Simulation summary

formula & system & theory & remark & result \\
\hline
slab model of the monoclinic Hf$_{0.5}$Zr$_{0.5}$O$_2$ ($\bar{1}$11) surface (P21/c, free-standing, 2 cation layers) & ordered in alternate Hf and Zr planes, lattice relaxed in the film plane, areas from the initial cut, zero adsorbate coverage & LDA on r²SCAN+rVV10 geometries & not checked against measurements & surface energy (mean of both faces) 1.19 J/m2; ΔE$_{tot}$ w.r.t. the bulk P21/c phase 819.4 meV per cation; size of the vacuum-level shift from one face to the other 0.12 eV \\
freestanding (001)-oriented tetragonal HfO$_2$ (P42/nmc) thin film with a thickness of 6 cation layers & indexed in a 3.6 × 3.6 × 5.2 Å basis, double-sided replacement of oxygen with NH, 2 per side per 25 Å² cell & r²SCAN on r²SCAN+rVV10 geometries & not checked against measurements; it may have no barrier to the lower form; only metastable & surface energy (mean of both faces, relative to the crystal and free NH3 and H2O at 0 K) 2.91 J/m2; energy above the monoclinic bulk (space group P21/c), with NH$_3$ and H$_2$O referenced to the free molecules at 0 K 918.1 meV per cation; ΔE$_{rxn}$ of the bare slab with NH$_3$, evolving H$_2$O, per O exchanged for NH (negative if exothermic) 1.133 eV \\